Relaxed structures from a DFT study of these cases:
- an In dangling bond (backed by two P and one O) with added H near the interface of HfO2 on In-terminated InP(001)
- an In dangling bond (backed by two P and one O) near the interface of HfO2 on In-terminated InP(001)

They can include metastable forms and reference structures, such as a clean host or a free molecule. Learned potentials proposed many of the starting structures, and made any amorphous part.

A periodic cell (H3Hf40In48O91P40, charge +1), relaxed in r2SCAN:
222
Lattice="11.8136 0 0 0 11.8136 0 -0.8021 0.7051 27.9106" pbc="T T T"
O 1.337 1.606 0.226
In 9.15 5.583 0.155
In 11.664 8.818 0.23
In 5.271 9.234 0.22
H 9.606 10.459 0.256
In 8.766 0.155 0.597
In 11.53 3.105 0.719
In 2.731 0.118 1.13
P 7.167 4.492 1.492
P 1.322 4.825 1.642
P 4.011 7.537 1.633
P 10.042 7.471 1.639
P 6.93 10.524 1.73
P 4.314 1.903 1.842
P 1.045 10.344 1.977
P 10.019 1.689 2.14
In 5.651 6.049 2.971
In 8.466 8.986 3.075
In 2.638 3.322 3.204
In 11.562 6.066 3.197
In 5.602 0.186 3.296
In 8.422 3.197 3.342
In 2.652 8.907 3.327
In 11.5 0.124 3.448
P 7.053 7.492 4.606
P 1.254 1.693 4.702
P 10.015 4.648 4.715
P 4.205 4.696 4.655
P 9.939 10.39 4.697
P 4.098 10.496 4.739
P 7.046 1.639 4.807
P 1.14 7.507 4.791
In 11.491 3.111 6.138
In 5.613 8.983 6.137
In 2.64 0.18 6.212
In 5.551 3.165 6.18
In 2.712 6.087 6.184
In 8.531 6.093 6.18
In 11.466 9.018 6.201
In 8.546 11.914 6.186
P 10.055 1.577 7.637
P 1.196 4.581 7.601
P 4.113 1.672 7.671
P 7.046 4.602 7.676
P 10.026 7.534 7.686
P 4.142 7.563 7.699
P 7.096 10.423 7.665
P 1.136 10.514 7.674
In 8.491 2.997 9.044
In 5.607 11.954 9.045
In 2.647 3.167 9.121
In -0.177 6.112 9.075
In 2.619 9.037 9.14
In 5.596 6.081 9.197
In 8.567 8.979 9.196
In 11.469 11.929 9.197
H 9.13 5.613 9.711
P 9.9 4.672 10.449
P 4.117 10.553 10.548
P 7.058 1.564 10.585
P 1.143 1.709 10.591
P 4.036 4.65 10.664
P 7.088 7.529 10.702
P 1.146 7.582 10.668
P 10.069 10.398 10.713
In 5.525 3.063 11.965
In 5.578 9.098 12.037
In 2.675 12.038 12.016
In 8.522 11.872 12.064
In 8.525 6.026 12.243
In 2.565 6.136 12.207
In -0.049 3.096 12.323
In -0.33 8.913 12.32
P 9.965 1.701 13.414
P 6.942 4.494 13.482
P 1.304 10.553 13.509
P 4.146 1.64 13.596
P 4.102 7.723 13.559
P 7.016 10.499 13.605
P 0.976 4.829 13.787
P 10.005 7.343 13.775
In 11.351 11.883 14.703
In 2.849 3.442 14.766
In 5.606 6.15 14.832
In 8.306 2.917 14.888
In 8.396 8.904 15.022
In 2.954 9.395 15.104
In 5.747 12.118 15.122
O 10.175 10.21 15.172
O 3.967 5.087 15.602
In 10.971 6.037 15.846
O 7.24 1.482 15.935
O 9.492 4.331 15.9
O 7.101 7.178 15.889
O 4.458 10.62 16.04
H 2.079 8.931 16.503
O -0.416 7.964 16.749
O 2.493 3.094 16.804
O -0.193 11.853 16.758
O 0.935 5.669 17.139
Hf 10.713 9.891 17.062
O 8.616 9.06 17.164
Hf 3.12 5.132 17.453
O 5.055 1.172 17.57
O 6.989 3.639 17.683
Hf 8.916 4.104 17.809
O 2.989 7.138 17.846
O 6.809 11.254 17.784
O 9.1 2.064 17.919
O 10.233 5.783 17.933
Hf 7.186 7.411 17.885
O -0.063 2.852 17.964
Hf 4.83 10.87 17.978
Hf 7.098 1.533 18.156
Hf 3.389 2.029 18.239
Hf 0.971 7.57 18.241
O 4.387 3.867 18.347
O 5.457 6.318 18.347
O 5.818 8.817 18.272
O 0.59 9.567 18.341
O 9.747 11.155 18.317
Hf 10.922 1.105 18.396
O 2.93 11.798 18.426
Hf 0.059 4.575 18.82
O 7.83 5.614 18.962
Hf 8.102 10.198 19.03
O 2.034 4.877 19.218
Hf 4.244 7.676 19.425
O 8.49 7.995 19.407
Hf 5.971 4.578 19.456
O 3.976 9.783 19.54
O 9.918 4.173 19.622
O 0.451 11.915 19.615
Hf 1.866 10.453 19.686
O 6.294 2.598 19.837
O -0.223 6.863 19.885
O 7.722 12.283 19.893
Hf 9.503 6.35 20.042
O 2.137 8.192 19.952
O 3.08 2.488 20.153
O 10.395 1.509 20.514
O 4.159 5.628 20.501
O 6.797 9.827 20.625
O 9.501 10.143 20.603
O 5.002 12.116 20.648
O 0.31 4.066 20.797
Hf 2.317 4.309 21.177
O 0.541 9.905 21.345
Hf 10.954 11.486 21.259
Hf 6.764 1.412 21.408
O 4.849 8.01 21.382
Hf 4.973 10.23 21.435
Hf 10.239 3.3 21.487
O 6.489 4.997 21.489
O 2.833 11.098 21.497
O 9.302 5.228 21.748
Hf 0.986 7.799 21.723
Hf 3.383 1.267 21.76
O 8.238 2.745 22.046
Hf 8.212 9.901 22.119
O 1.977 2.684 22.319
Hf 5.013 6.142 22.337
O 1.827 5.988 22.363
O 5.012 2.104 22.525
O 8.223 7.976 22.492
O 6.717 11.416 22.602
O 0.437 12.276 22.616
O 9.669 11.228 22.838
O -0.477 7.718 22.94
O 2.297 8.76 22.982
O 3.918 4.533 23.066
Hf 7.855 4.617 23.171
O -0.602 3.403 23.261
Hf 1.627 10.692 23.266
O 4.62 10.198 23.416
O 2.74 0.761 23.754
Hf 0.766 2.068 23.918
O 6.519 6.071 23.855
O 4.03 6.803 24.134
O 6.56 3.278 24.34
O 9.086 5.949 24.319
O 8.043 9.849 24.255
O -0.059 10.021 24.295
Hf 4.614 3.004 24.408
Hf 2.224 5.671 24.412
Hf 8.049 7.751 24.481
O 8.97 3.436 24.577
Hf 6.253 10.891 24.61
O 10.843 0.917 24.744
O 2.188 3.59 24.69
O 0.187 5.903 24.802
O 5.997 8.475 24.762
Hf 3.734 8.813 24.777
Hf 9.883 10.802 24.808
O 5.233 0.913 24.931
Hf -0.115 8.042 24.91
O 2.455 10.373 25.121
Hf 10.436 4.667 25.165
O 1.964 7.609 25.285
O 7.963 12.029 25.282
O 9.796 8.579 25.393
Hf 7.828 2.148 25.608
Hf 5.495 6.559 25.715
Hf 3.41 12.09 25.774
O 1.437 1.222 25.91
O -0.072 3.234 25.878
O 4.973 4.625 25.954
O 4.837 10.438 26.086
O 3.722 2.383 26.393
O 7.347 6.885 26.386
Hf -0.607 1.192 26.64
Hf 1.854 3.271 26.681
O 2.239 5.231 26.682
O 4.184 7.8 26.655
O 10.679 11.067 26.747
O 9.413 2.013 26.965
O 9.801 5.039 27.119
O 0.196 8.195 27.068
O 6.749 2.256 27.303
In 1.999 7.17 27.502
O 3.139 11.573 27.739
In 5.13 3.47 27.801

A periodic cell (H3Hf40In48O91P40, net moment 1 μB), relaxed in r2SCAN:
222
Lattice="11.8136 0 0 0 11.8136 0 -0.8021 0.7051 27.9106" pbc="T T T"
O 1.327 1.618 0.224
In 9.146 5.588 0.161
In 11.679 8.827 0.241
In 5.271 9.261 0.236
H 9.68 10.503 0.373
In 8.791 0.198 0.616
In 11.55 3.135 0.745
In 2.727 0.134 1.139
P 7.157 4.498 1.487
P 10.045 7.482 1.635
P 3.995 7.558 1.623
P 1.324 4.854 1.676
P 6.937 10.564 1.717
P 4.305 1.921 1.847
P 1.042 10.363 1.989
P 10.024 1.741 2.165
In 5.62 6.048 2.952
In 8.484 9.028 3.056
In 2.637 3.337 3.235
In 11.538 6.081 3.229
In 5.599 0.201 3.308
In 2.655 8.929 3.343
In 8.416 3.243 3.371
In 11.495 0.15 3.465
P 7.03 7.524 4.53
P 1.242 1.719 4.723
P 4.205 4.715 4.68
P 9.935 10.414 4.712
P 7.044 1.66 4.807
P 9.976 4.704 4.767
P 1.137 7.526 4.794
P 4.106 10.508 4.755
In 2.64 0.197 6.228
In 11.478 3.148 6.173
In 5.553 3.169 6.207
In 2.679 6.09 6.214
In 8.459 6.169 6.246
In 5.632 8.977 6.172
In 11.477 9.039 6.217
In 8.554 11.961 6.21
H 7.155 7.513 7.173
P 1.161 4.614 7.647
P 10.052 1.615 7.672
P 4.097 1.696 7.689
P 7.042 4.587 7.717
P 4.11 7.577 7.705
P 10.041 7.568 7.707
P 1.135 10.536 7.687
P 7.089 10.479 7.67
In 8.557 3.089 9.131
In 5.605 11.995 9.074
In 2.607 3.168 9.155
In 5.574 6.09 9.195
In 11.52 6.084 9.153
In 2.598 9.045 9.166
In 8.559 9.014 9.186
In 11.491 11.97 9.227
P 7.076 1.597 10.595
P 1.149 1.711 10.647
P 10.029 4.589 10.58
P 4.124 10.555 10.554
P 4.014 4.664 10.678
P 7.086 7.541 10.664
P 1.123 7.577 10.668
P 10.069 10.419 10.713
In 5.525 3.085 11.971
In 5.582 9.085 12.03
In 2.676 12.04 12.026
In -0.262 3.256 12.13
In 8.572 6.011 12.109
In 8.537 11.899 12.081
In 2.515 6.13 12.238
In -0.341 8.913 12.32
P 10 1.687 13.432
P 6.987 4.515 13.443
P 1.313 10.537 13.516
P 4.152 1.645 13.598
P 4.102 7.712 13.554
P 7.026 10.488 13.592
P 9.981 7.327 13.742
P 0.944 4.776 13.784
In 11.364 11.875 14.701
In 8.317 2.901 14.849
In 2.821 3.433 14.751
In 5.619 6.128 14.798
In 8.402 8.884 15.001
In 2.964 9.385 15.1
In 5.761 12.114 15.088
O 10.179 10.196 15.172
O 3.985 5.069 15.6
In 11.013 6.007 15.786
O 7.23 1.492 15.935
O 9.495 4.319 15.887
O 7.093 7.168 15.887
O 4.469 10.624 16.033
H 2.126 8.939 16.532
O -0.397 7.945 16.728
O 2.504 3.083 16.806
O -0.187 11.83 16.764
O 0.953 5.653 17.136
Hf 10.711 9.867 17.051
O 8.618 9.047 17.158
Hf 3.13 5.117 17.436
O 5.061 1.163 17.595
O 6.995 3.63 17.693
Hf 8.926 4.094 17.787
O 2.998 7.122 17.848
O 6.817 11.245 17.785
O 9.108 2.052 17.913
O 10.256 5.767 17.919
Hf 7.189 7.404 17.872
O -0.047 2.829 17.961
Hf 4.837 10.865 17.966
Hf 7.104 1.526 18.148
Hf 3.392 2.021 18.241
Hf 0.978 7.556 18.227
O 5.822 8.811 18.27
O 0.585 9.551 18.345
O 9.75 11.137 18.318
Hf 10.926 1.085 18.384
O 4.394 3.859 18.351
O 5.466 6.313 18.358
O 2.929 11.789 18.424
Hf 0.069 4.558 18.804
O 7.842 5.608 18.941
Hf 8.105 10.184 19.025
O 2.042 4.857 19.213
Hf 5.984 4.567 19.445
Hf 4.248 7.669 19.422
O 8.501 7.986 19.401
O 3.982 9.779 19.538
O 9.925 4.157 19.606
O 0.451 11.905 19.618
Hf 1.867 10.443 19.677
O 6.297 2.589 19.841
O -0.213 6.859 19.88
O 2.142 8.186 19.949
O 7.725 12.274 19.897
Hf 9.516 6.337 20.014
O 3.081 2.479 20.157
O 10.395 1.498 20.514
O 4.153 5.623 20.506
O 6.797 9.821 20.626
O 9.501 10.134 20.608
O 5.002 12.112 20.661
O 0.311 4.061 20.791
Hf 2.317 4.302 21.169
O 0.541 9.897 21.345
Hf 10.953 11.478 21.256
Hf 6.766 1.404 21.405
O 4.852 8.004 21.383
Hf 4.971 10.223 21.432
Hf 10.242 3.294 21.473
O 6.493 4.994 21.484
O 2.83 11.091 21.495
O 9.302 5.223 21.731
Hf 0.985 7.793 21.713
Hf 3.382 1.26 21.762
O 8.24 2.741 22.048
Hf 8.209 9.898 22.119
O 1.974 2.678 22.32
Hf 5.014 6.136 22.33
O 1.823 5.981 22.362
O 5.009 2.1 22.529
O 8.213 7.974 22.496
O 6.718 11.41 22.609
O 0.434 12.268 22.619
O 9.667 11.225 22.839
O -0.476 7.713 22.936
O 2.296 8.754 22.98
O 3.917 4.53 23.07
Hf 7.861 4.613 23.16
O -0.61 3.393 23.253
Hf 1.627 10.685 23.263
O 4.617 10.192 23.417
O 2.738 0.755 23.756
Hf 0.759 2.065 23.915
O 6.521 6.066 23.852
O 4.03 6.8 24.127
O 6.556 3.276 24.335
O 9.089 5.945 24.309
O 8.043 9.844 24.258
O -0.061 10.016 24.294
Hf 4.61 3 24.405
Hf 2.222 5.667 24.403
Hf 8.047 7.745 24.479
O 8.964 3.434 24.587
Hf 6.25 10.88 24.613
O 10.835 0.914 24.747
O 2.182 3.588 24.688
O 0.183 5.896 24.802
O 5.996 8.474 24.767
Hf 3.731 8.806 24.778
Hf 9.882 10.798 24.808
O 5.234 0.907 24.937
Hf -0.118 8.036 24.906
O 2.451 10.367 25.122
Hf 10.43 4.665 25.174
O 1.962 7.601 25.279
O 7.957 12.018 25.294
O 9.794 8.569 25.388
Hf 7.814 2.141 25.604
Hf 5.494 6.551 25.71
Hf 3.404 12.086 25.773
O 1.43 1.218 25.912
O -0.078 3.226 25.868
O 4.964 4.621 25.951
O 4.829 10.431 26.092
O 3.717 2.38 26.39
O 7.347 6.874 26.382
Hf -0.616 1.193 26.641
O 4.178 7.78 26.647
Hf 1.85 3.268 26.678
O 2.226 5.227 26.691
O 10.674 11.066 26.746
O 9.398 2.003 26.967
O 9.808 5.045 27.127
O 0.198 8.204 27.063
O 6.746 2.267 27.301
In 1.999 7.174 27.497
O 3.13 11.586 27.741
In 5.122 3.472 27.804

A periodic cell (H3Hf40In48O91P40, net moment 1 μB), relaxed in r2SCAN:
222
Lattice="11.8136 0 0 0 11.8136 0 -0.8021 0.7051 27.9106" pbc="T T T"
O 1.327 1.615 0.222
In 9.152 5.59 0.155
In 11.665 8.817 0.227
In 5.28 9.263 0.239
H 9.585 10.467 0.233
In 8.766 0.167 0.595
In 11.537 3.119 0.733
In 2.721 0.127 1.135
P 7.151 4.515 1.471
P 10.03 7.489 1.633
P 4.01 7.552 1.615
P 1.323 4.839 1.65
P 6.93 10.556 1.742
P 4.295 1.924 1.831
P 1.022 10.363 1.97
P 10.014 1.703 2.138
In 5.631 6.059 2.972
In 8.47 9.02 3.087
In 2.63 3.334 3.225
In 11.547 6.081 3.194
In 5.59 0.217 3.299
In 8.417 3.233 3.319
In 2.646 8.926 3.3
In 11.487 0.14 3.467
P 7.031 7.516 4.585
P 1.237 1.715 4.717
P 4.194 4.714 4.672
P 10.001 4.671 4.705
P 9.93 10.411 4.723
P 4.069 10.523 4.711
P 7.032 1.695 4.778
P 1.158 7.513 4.759
In 5.566 8.991 6.111
In 2.632 0.194 6.227
In 8.523 0.174 6.18
In 11.476 3.15 6.164
In 5.548 3.185 6.201
In 2.674 6.084 6.208
In 8.492 6.111 6.164
In 11.493 9.004 6.188
P 1.147 4.623 7.645
P 10.029 7.499 7.648
P 6.985 10.509 7.598
P 10.036 1.635 7.658
P 4.085 1.71 7.678
P 7.044 4.629 7.691
P 4.11 7.579 7.693
P 1.133 10.523 7.678
In 9.142 9.649 8.618
In 8.55 3.118 9.109
In 2.593 3.174 9.139
In 5.58 12.014 9.072
In 5.511 6.041 9.167
In 11.511 6.091 9.161
In 2.6 9.047 9.162
In 11.491 11.982 9.215
H 7.767 8.15 9.963
P 7.076 1.607 10.577
P 1.154 1.718 10.641
P 10.031 4.583 10.585
P 4.114 10.565 10.556
P 3.994 4.644 10.687
P 1.121 7.582 10.672
P 6.937 7.391 10.826
P 10.124 10.448 10.808
In 5.524 3.073 11.973
In 2.665 12.045 12.033
In -0.257 3.247 12.133
In 5.532 9.136 12.087
In 8.524 11.922 12.086
In 8.61 5.945 12.178
In 2.506 6.129 12.242
In -0.315 8.898 12.373
P 9.999 1.694 13.444
P 6.972 4.491 13.473
P 1.331 10.54 13.545
P 4.149 1.643 13.605
P 4.081 7.71 13.581
P 7.028 10.504 13.609
P 0.941 4.772 13.789
P 9.988 7.32 13.773
In 11.359 11.871 14.703
In 2.819 3.433 14.757
In 5.615 6.131 14.812
In 8.32 2.892 14.873
In 8.401 8.886 15.01
In 2.965 9.393 15.134
In 5.751 12.121 15.113
O 10.181 10.19 15.177
O 3.982 5.066 15.605
In 11.017 5.999 15.803
O 9.494 4.317 15.899
O 7.093 7.173 15.89
O 7.238 1.479 15.95
O 4.481 10.618 16.054
H 2.126 8.951 16.566
O -0.39 7.944 16.735
O 2.507 3.078 16.811
O -0.184 11.826 16.766
O 0.959 5.65 17.144
Hf 10.717 9.865 17.059
O 8.622 9.045 17.164
Hf 3.134 5.114 17.445
O 5.067 1.161 17.594
O 7.001 3.626 17.699
Hf 8.932 4.091 17.799
O 6.824 11.242 17.799
O 9.113 2.049 17.921
O 10.261 5.765 17.928
O 3.004 7.118 17.853
Hf 7.194 7.4 17.878
O -0.047 2.83 17.964
Hf 4.845 10.863 17.987
Hf 7.112 1.521 18.159
Hf 3.398 2.018 18.244
Hf 0.983 7.555 18.233
O 5.829 8.806 18.28
O 9.756 11.135 18.325
Hf 10.933 1.083 18.388
O 4.4 3.855 18.355
O 5.471 6.308 18.356
O 0.583 9.548 18.358
O 2.936 11.787 18.432
Hf 0.075 4.556 18.813
O 7.847 5.606 18.948
Hf 8.114 10.178 19.032
O 2.048 4.853 19.22
Hf 5.989 4.564 19.448
Hf 4.253 7.663 19.427
O 8.506 7.982 19.406
O 3.985 9.772 19.546
O 9.93 4.156 19.616
O 0.459 11.904 19.621
Hf 1.872 10.439 19.684
O 6.301 2.585 19.846
O -0.207 6.855 19.886
O 7.734 12.272 19.907
Hf 9.522 6.335 20.023
O 2.147 8.182 19.954
O 3.087 2.477 20.16
O 10.403 1.496 20.517
O 4.16 5.626 20.505
O 6.803 9.817 20.629
O 9.509 10.126 20.612
O 5.007 12.105 20.654
O 0.317 4.057 20.797
Hf 2.324 4.299 21.176
O 0.548 9.894 21.349
Hf 10.959 11.475 21.259
Hf 6.771 1.401 21.41
O 4.858 8.003 21.389
Hf 4.978 10.219 21.439
Hf 10.247 3.289 21.48
O 6.497 4.991 21.485
O 2.837 11.087 21.499
O 9.309 5.222 21.737
Hf 0.989 7.789 21.718
Hf 3.387 1.255 21.762
O 8.245 2.739 22.048
Hf 8.215 9.896 22.122
O 1.981 2.673 22.321
Hf 5.019 6.134 22.333
O 1.827 5.979 22.364
O 5.013 2.093 22.529
O 8.221 7.972 22.497
O 6.716 11.403 22.608
O 0.441 12.264 22.619
O 9.67 11.227 22.838
O -0.474 7.711 22.937
O 2.299 8.75 22.985
O 3.92 4.525 23.064
Hf 7.864 4.614 23.161
O -0.601 3.392 23.257
Hf 1.632 10.682 23.266
O 4.617 10.192 23.422
O 2.742 0.751 23.758
Hf 0.767 2.061 23.918
O 6.526 6.066 23.851
O 4.034 6.797 24.128
O 6.561 3.275 24.332
O 9.094 5.945 24.312
O 8.048 9.843 24.261
O -0.057 10.014 24.295
Hf 4.613 2.997 24.405
Hf 2.227 5.664 24.409
Hf 8.053 7.745 24.482
O 8.97 3.435 24.577
Hf 6.254 10.879 24.614
O 10.845 0.912 24.744
O 2.191 3.584 24.689
O 0.189 5.895 24.801
O 6 8.474 24.764
Hf 3.734 8.803 24.782
Hf 9.886 10.8 24.807
O 5.236 0.904 24.936
Hf -0.113 8.035 24.907
O 2.455 10.364 25.127
Hf 10.436 4.662 25.169
O 1.965 7.599 25.284
O 7.962 12.027 25.275
O 9.8 8.57 25.393
Hf 7.822 2.145 25.6
Hf 5.499 6.549 25.709
Hf 3.409 12.084 25.775
O 1.437 1.216 25.915
O -0.069 3.227 25.867
O 4.968 4.618 25.943
O 4.837 10.431 26.096
O 3.723 2.378 26.389
O 7.353 6.876 26.378
Hf -0.612 1.193 26.641
O 4.185 7.777 26.644
Hf 1.855 3.265 26.682
O 2.236 5.224 26.684
O 10.675 11.067 26.745
O 9.407 2.012 26.956
O 9.807 5.043 27.12
O 0.198 8.196 27.064
O 6.745 2.263 27.296
In 2 7.166 27.501
O 3.136 11.584 27.744
In 5.125 3.476 27.798

A periodic cell (H3Hf40In48O91P40, charge -1), relaxed in r2SCAN:
222
Lattice="11.8136 0 0 0 11.8136 0 -0.8021 0.7051 27.9106" pbc="T T T"
O 1.329 1.629 0.213
In 9.157 5.613 0.171
In 11.69 8.831 0.246
In 5.289 9.282 0.248
H 9.568 10.499 0.201
In 8.757 0.187 0.614
In 11.543 3.146 0.749
In 2.728 0.138 1.14
P 7.166 4.518 1.483
P 1.336 4.861 1.641
P 10.045 7.508 1.643
P 4.024 7.565 1.611
P 6.927 10.571 1.745
P 4.304 1.932 1.834
P 1.047 10.369 1.985
P 10.026 1.72 2.138
In 5.641 6.075 2.971
In 8.49 9.066 3.105
In 2.635 3.351 3.224
In 11.604 6.135 3.219
In 5.594 0.221 3.321
In 8.432 3.232 3.343
In 2.651 8.912 3.343
In 11.485 0.132 3.483
P 7.037 7.543 4.577
P 1.245 1.723 4.708
P 4.205 4.721 4.664
P 10.029 4.694 4.699
P 9.963 10.398 4.732
P 4.086 10.529 4.743
P 7.045 1.681 4.802
P 1.124 7.585 4.817
In 8.432 6.058 6.127
In 2.601 0.181 6.248
In 5.512 3.15 6.201
In 11.485 3.151 6.166
In 2.677 6.13 6.165
In 5.601 9.013 6.154
In 8.575 11.96 6.167
In 11.218 8.784 6.451
P 1.18 4.632 7.624
P 1.088 10.505 7.635
P 7.083 10.496 7.645
P 10.044 1.629 7.66
P 4.074 1.688 7.694
P 6.981 4.574 7.677
P 4.118 7.59 7.694
P 9.542 7.108 8.15
H 8.705 6.261 9.005
In 8.537 3.112 9.105
In 2.603 3.177 9.149
In 2.589 9.091 9.118
In 5.598 12 9.065
In -0.248 6.021 9.214
In 5.562 6.095 9.192
In 11.527 11.975 9.179
In 8.467 9.095 9.272
P 7.071 1.603 10.586
P 1.144 1.718 10.649
P 10.026 4.532 10.63
P 4.12 10.559 10.555
P 4.001 4.672 10.685
P 1.144 7.595 10.655
P 7.012 7.551 10.726
P 10.081 10.454 10.704
In 5.517 3.084 11.962
In 2.669 12.042 12.012
In 8.562 6.008 12.095
In 5.519 9.086 12.073
In 8.529 11.909 12.075
In -0.275 3.217 12.162
In 2.5 6.137 12.242
In -0.353 8.907 12.293
P 6.976 4.515 13.442
P 9.987 1.666 13.467
P 1.307 10.53 13.507
P 4.146 1.643 13.595
P 4.055 7.714 13.607
P 7.021 10.486 13.59
P 9.976 7.325 13.733
P 0.935 4.767 13.795
In 11.366 11.856 14.704
In 8.302 2.906 14.85
In 2.821 3.432 14.751
In 5.613 6.132 14.794
In 8.4 8.88 14.993
In 2.935 9.405 15.13
In 5.763 12.113 15.075
O 10.177 10.184 15.179
O 3.991 5.058 15.606
In 11.028 6 15.768
O 7.22 1.494 15.942
O 9.493 4.32 15.883
O 7.092 7.167 15.886
O 4.472 10.634 16.036
H 2.134 9.025 16.604
O -0.378 7.94 16.718
O 2.507 3.08 16.809
O -0.18 11.811 16.77
O 0.962 5.646 17.138
Hf 10.708 9.854 17.056
O 8.62 9.039 17.159
Hf 3.136 5.114 17.437
O 5.063 1.163 17.611
O 6.999 3.628 17.692
Hf 8.932 4.093 17.782
O 3.002 7.122 17.842
O 6.821 11.243 17.786
O 9.113 2.05 17.91
O 10.266 5.765 17.914
Hf 7.195 7.402 17.868
O -0.04 2.819 17.959
Hf 4.839 10.868 17.966
Hf 7.107 1.524 18.148
Hf 3.391 2.018 18.244
Hf 0.981 7.55 18.228
O 5.83 8.809 18.273
O 9.746 11.135 18.316
Hf 10.929 1.076 18.381
O 4.398 3.855 18.355
O 5.469 6.311 18.353
O 0.562 9.538 18.372
O 2.927 11.786 18.422
Hf 0.077 4.551 18.799
O 7.849 5.607 18.933
Hf 8.105 10.18 19.027
O 2.048 4.857 19.216
Hf 5.99 4.566 19.442
Hf 4.252 7.667 19.419
O 8.508 7.982 19.401
O 3.984 9.777 19.535
O 9.931 4.153 19.599
O 0.456 11.903 19.617
Hf 1.869 10.437 19.677
O 6.304 2.59 19.841
O -0.207 6.852 19.879
O 2.149 8.181 19.948
O 7.726 12.272 19.898
Hf 9.525 6.332 20.007
O 3.084 2.477 20.158
O 10.399 1.492 20.509
O 4.159 5.625 20.502
O 6.801 9.818 20.628
O 9.503 10.134 20.607
O 5.005 12.109 20.659
O 0.317 4.055 20.785
Hf 2.322 4.302 21.172
O 0.547 9.894 21.345
Hf 10.96 11.475 21.256
Hf 6.769 1.405 21.405
O 4.857 8.004 21.379
Hf 4.975 10.22 21.432
Hf 10.246 3.289 21.468
O 6.501 4.996 21.476
O 2.834 11.087 21.492
O 9.311 5.223 21.723
Hf 0.992 7.79 21.717
Hf 3.386 1.257 21.763
O 8.246 2.74 22.041
Hf 8.215 9.901 22.122
O 1.981 2.676 22.317
Hf 5.02 6.135 22.327
O 1.827 5.978 22.361
O 5.014 2.097 22.525
O 8.22 7.979 22.497
O 6.721 11.41 22.605
O 0.441 12.265 22.615
O 9.675 11.223 22.839
O -0.468 7.715 22.937
O 2.302 8.752 22.979
O 3.926 4.527 23.061
O -0.601 3.383 23.238
Hf 7.871 4.618 23.156
Hf 1.633 10.684 23.264
O 4.624 10.19 23.415
O 2.74 0.749 23.752
O 6.53 6.065 23.844
Hf 0.764 2.065 23.915
O 4.037 6.799 24.119
O 6.568 3.277 24.325
O 9.099 5.95 24.301
O 8.048 9.849 24.262
O -0.054 10.018 24.296
Hf 4.619 3.002 24.408
Hf 2.23 5.667 24.412
Hf 8.056 7.749 24.482
O 8.976 3.444 24.572
Hf 6.255 10.887 24.612
O 10.847 0.912 24.745
O 2.195 3.585 24.681
O 0.188 5.899 24.8
O 6.005 8.471 24.76
Hf 3.739 8.802 24.785
Hf 9.889 10.803 24.812
O 5.234 0.907 24.929
Hf -0.108 8.039 24.911
O 2.46 10.366 25.122
Hf 10.433 4.673 25.184
O 1.969 7.602 25.28
O 7.964 12.035 25.264
O 9.802 8.573 25.387
Hf 7.831 2.152 25.601
Hf 5.506 6.548 25.706
O -0.064 3.228 25.847
Hf 3.409 12.087 25.775
O 1.438 1.219 25.911
O 4.974 4.617 25.94
O 4.84 10.432 26.091
O 3.725 2.382 26.382
O 7.36 6.873 26.377
Hf -0.612 1.202 26.644
O 4.19 7.768 26.631
Hf 1.859 3.267 26.677
O 2.24 5.228 26.669
O 10.677 11.073 26.748
O 9.414 2.029 26.945
O 9.812 5.064 27.119
O 0.206 8.208 27.059
O 6.745 2.271 27.287
In 2.001 7.164 27.515
O 3.14 11.597 27.739
In 5.131 3.484 27.809
